YCoC [P42/mmc] | DFT-r2SCAN | formation energy: -0.37 eV/atom
HfZrO₂S₂ [P4mm, No. 99] | DFT-HSE06 | formation energy: -2.66 eV/atom
PtZn3 [Pm-3m] | DFT-r2SCAN | modulus of elasticity in shear: 46 GPa | Young's modulus (Y): 124 GPa
MoSiSe₄ [P3̄m1, No. 164] | vdW-DF-cx | D_calc: 5.89 g cm⁻³ | signed distance to the hull of all other phases (positive above): 42 meV per atom | Fermi-level density of states: 0.04 per eV per atom
BiInSe₂ [R3̄m, No. 166] | r2SCAN+rVV10 | modulus of elasticity in shear: 23 GPa | Young's modulus (Y): 59 GPa
Ru₄ZnSi₃ [Im3̄m, No. 229] | DFT-r2SCAN | modulus of elasticity in shear: 131 GPa | Young's modulus (Y): 338 GPa
Au₄Cd₃Zn [Im3̄m, No. 229] | DFT-r2SCAN | current spin polarization (I_maj − I_min)/(I_maj + I_min): 0.00 % | minimum plasma energy ħω_p over all directions: 8.75 eV | largest plasma energy ħω_p along any direction: 8.75 eV | resistivity–mean free path product: 9.7 10⁻¹⁶ Ω m² | resistivity times electron mean free path along the axis where the product is smallest: 9.7 10⁻¹⁶ Ω m² | worst-axis ρλ product: 9.7 10⁻¹⁶ Ω m²
Bi₁₂SiO₂₀ [I4̄, No. 82] | DFT-HSE06 | magnetization M: 0.00 Bohr magnetons per atom
NaBi3S5 [C2/m] | r2SCAN+rVV10 | formation energy: -0.64 eV/atom
KTlIn2TeSe3 [C2], temperature: 300 | Boltzmann equation in r2SCAN+rVV10 | average lattice thermal conductivity at 300 K from the Boltzmann transport equation with r2SCAN: 0.50 W m⁻¹ K⁻¹ | lattice thermal conductivity along the least conductive direction at 300 K (BTE, r2SCAN): 0.27 W m⁻¹ K⁻¹ | ratio of maximum to minimum directional lattice thermal conductivity at 300 K from the Boltzmann transport equation with the r2SCAN functional: 3.42 | mean relative spectral width of the phonon modes at 300 K from Boltzmann transport theory at the r²SCAN level: 5.40 % | proportion of κ_L due to wave-like phonon tunnelling at 300 K (Boltzmann equation, r2SCAN): 19.00 %
GeSi₂O₆ [C2, No. 5] | DFT-r2SCAN | formation energy: -2.60 eV/atom
Sc5Pt2Au3Sn3Bi2 [Imm2] | DFT-HSE06 | calculated energy band gap: 0.43 eV